First-principles data

Formula & Space group & Case & Method & Remark & Total spin magnetic moment of the cell [Bohr magnetons] & Maximum site-projected spin moment [Bohr magnetons] \\
\hline
Ga2In2PAs3 & Pm, #6 & neutral missing indium atom (v_In) (next to 3 As and 1 P), supercell of 32 atoms & r2SCAN & doubtful & 0.111 & 0.070 \\